Simulation summary

Sn4CO (P2/m) by HSE06 → formation energy 0.30 eV per atom
CaZnSn (P4/nmm) by SCAN+rVV10 → formation energy -0.56 eV per atom
Ca2Cu2SbAs (P-6m2) by r2SCAN → formation energy -0.84 eV per atom
MoZr2C3 (P3m1) by HSE06 → formation energy -0.03 eV per atom
BaCa3Se4 (P4/mmm) by PBEsol → formation energy -1.99 eV per atom
Mg3STe2 (Imm2) by r2SCAN → formation energy -1.23 eV per atom
TiTaNbIr (F-43m) by SevenNet-0 (machine-learned potential) → formation energy -0.43 eV per atom
ScRh2CuB (P4/mmm) by HSE06 → formation energy -0.74 eV per atom
Al6SbAs5 (Cm) by r²SCAN+rVV10 (remark: doubtful: it includes the strain energy of another functional's geometry) → formation energy -0.25 eV per atom
Rb2CsKAg4Se4 (C2/m) by r2SCAN → formation energy -0.81 eV per atom
SnGe3Te4 (Pm-3m) by LDA → formation energy -0.10 eV per atom
K2Na2ThS4 (C2/m) by r2SCAN → formation energy -1.73 eV per atom
Sr3Bi2Se6 (R-3m) by rev-vdW-DF2 → formation energy -1.33 eV per atom
C3Si5Ge8 (R3m) by LDA (remark: doubtful: it includes the strain energy of another functional's geometry) → formation energy 0.48 eV per atom
IrPt2Ag (Pmmm) by PET-OMat-S (machine-learned potential) → formation energy 0.13 eV per atom
TiPt8 (I4/mmm) by HSE06 → formation energy -0.54 eV per atom